Calculations on LiCa2NSe in P4/mmm with GGA-PBEsol (remark: without LO-TO splitting) yield an ω_max(Γ) of 571 cm⁻¹.
With SevenNet-0+D3(BJ) (machine-learned potential), we obtain for La2InFeO6 in R-3 (remark: not the ground state; without LO-TO splitting) an ω_max(Γ) of 626 cm⁻¹.
With SevenNet-0 (machine-learned potential), we obtain for cubic NaPbIrH6 in F-43m (remark: without LO-TO splitting) an ω_max(Γ) of 2043 cm⁻¹.
Calculations on trigonal MgGeSe2 in P-3m1 with GGA-PBEsol (remark: without LO-TO splitting) yield an ω_max(Γ) of 271 cm⁻¹.
Calculations on Ti4C2SnP in P-6m2 with GGA-PBEsol (remark: without LO-TO splitting) yield an ω_max(Γ) of 611 cm⁻¹.
Calculations on InAl3P4 in Pmm2 (on the lattice of InAl3As4) with SevenNet-l3i5 (machine-learned potential) (remark: without LO-TO splitting) yield an ω_max(Γ) of 353 cm⁻¹.
With r²SCAN, we obtain for orthorhombic PbSi4C in Imm2 (-3.6% uniaxial strain along [010]) (remark: doubtful: the k-mesh, or the interpolation on it, may be too coarse; without LO-TO splitting) an ω_max(Γ) of 614 cm⁻¹.
Calculations on rhombohedral In2Al2P3Sb in R3m with HISS (remark: without LO-TO splitting) yield an ω_max(Γ) of 454 cm⁻¹.